Q: What does rVV10 give for Mo5Ta (space group No. 65)?
A: The calculated VBM–CBM gap is 0.0 eV.

Task: estimate the RS-DDH result for tetragonal scheelite BVO (space group No. 88) (+1% uniaxial strain parallel to [001]).
Answer: calculated VBM–CBM gap 3.4 eV

Task: estimate the HSE06 result for AgPF6 (silver hexafluorophosphate) (space group No. 225).
Answer: calculated VBM–CBM gap 5.3 eV

Q: What does LDA give for CuRu2 (space group No. 187) (at the lattice parameters of Ru2Rh)?
A: The calculated VBM–CBM gap is 0.0 eV.

Task: estimate the HSE06 result for Zn2Cd3Se4Te (space group No. 44).
Answer: calculated VBM–CBM gap 1.2 eV

Task: estimate the r2SCAN+SOC result for Si7Ge9 (space group No. 156) (+2.4% strain along [0001], no Poisson relaxation).
Answer: calculated VBM–CBM gap 0.2 eV

Task: estimate the HSE06 result for RbC2N2Br (space group C2/m) (-0.75% biaxial strain in the (001) plane).
Answer: calculated VBM–CBM gap 6.7 eV

Task: estimate the HSE06 result for zinc-blende magnesium selenide.
Answer: calculated VBM–CBM gap 3.7 eV
When it is measured, the band gap is 4.0 eV (zincblende).

Task: estimate the HSE06 result for pyrite-type SiN2 (+2% uniaxial strain parallel to [111]).
Answer: calculated VBM–CBM gap 6.4 eV

Q: What does HSE06 give for RaAlInTe4 (space group I222)?
A: The calculated VBM–CBM gap is 2.0 eV.

Q: What does SCAN0 give for AlSc2N3 (space group No. 71) (pressurized to 6 GPa)?
A: The calculated VBM–CBM gap is 2.5 eV.

Task: estimate the HSE06 result for PbZnP2 (space group No. 122).
Answer: calculated VBM–CBM gap 0.6 eV

Task: estimate the HSE06 result for AgPt3Pd (space group No. 15).
Answer: calculated VBM–CBM gap 0.0 eV

Task: estimate the TASK result for TiCsO6Br (space group No. 149).
Answer: calculated VBM–CBM gap 2.0 eV

Q: What does HSE06 give for Al2SnSe (space group I-42d) (on the lattice of Al2SnTe)?
A: The calculated VBM–CBM gap is 0.9 eV.

Task: estimate the HSE06 result for Cu2MgGeSe4 (space group No. 121) (-3% uniaxial strain parallel to [001]).
Answer: calculated VBM–CBM gap 1.3 eV

Task: estimate the PBEsol result for Al3Mo4Ti (space group No. 139).
Answer: calculated VBM–CBM gap 0.0 eV

Q: What does r2SCAN+rVV10 give for GeSi11C2 (space group No. 160) (-1.6% uniaxial strain parallel to [0001])?
A: The calculated VBM–CBM gap is 0.0 eV.

Q: What does GW (G0W0@HSE06) give for α-tin(II) sulfide (space group No. 62) (+3% (100) biaxial strain, out-of-plane dimension fixed) (remark: doubtful: the result may owe much to the strain of another method's geometry)?
A: The calculated VBM–CBM gap is 2.0 eV.
Experiment gives unstrained SnS (orthorhombic, Pnma) a band gap of 1.09 eV (300 K, direct).

Task: estimate the HSE12s result for LaFr3F6 (space group No. 87).
Answer: calculated VBM–CBM gap 7.4 eV

Task: estimate the PBEsol result for Sc4Ba3O9 (space group No. 148) ((11-20) in-plane biaxial strain of +4.5%).
Answer: calculated VBM–CBM gap 3.3 eV

Task: estimate the SCAN result for Cr4N (space group No. 65) (pressurized to 2.5 GPa).
Answer: calculated VBM–CBM gap 0.0 eV

Task: estimate the PBEsol+DMFT result for Ga2AgPd2Sc (space group No. 164).
Answer: calculated VBM–CBM gap 0.0 eV

Task: estimate the sX-LDA result for AlIrOsZr (space group No. 216).
Answer: calculated VBM–CBM gap 0.3 eV

Q: What does HSE06+D3 give for F (fluorine) (space group No. 166) (pressurized to 4.5 GPa)?
A: The calculated VBM–CBM gap is 5.5 eV.

Task: estimate the PBEsol+DMFT result for Ga2Mn2Y (space group No. 139) (remark: not the ground state).
Answer: calculated VBM–CBM gap 0.0 eV

Task: estimate the HSE06 result for Sn2ZnZr (space group No. 123).
Answer: calculated VBM–CBM gap 0.0 eV

Task: estimate the PBEsol+DMFT result for NbW2CN2 (space group No. 44).
Answer: calculated VBM–CBM gap 0.0 eV

Q: What does r2SCAN give for PtIr3 (space group Cmmm)?
A: The calculated VBM–CBM gap is 0.0 eV.

Task: estimate the HISS result for GaPt2Hf (space group No. 194).
Answer: calculated VBM–CBM gap 0.0 eV

Q: What does HSE06 give for Zn3CdTeSSe2 (space group No. 38)?
A: The calculated VBM–CBM gap is 1.0 eV.

Q: What does LDA give for Ba2ZrGeO6 (space group P4/mmm)?
A: The calculated VBM–CBM gap is 1.6 eV.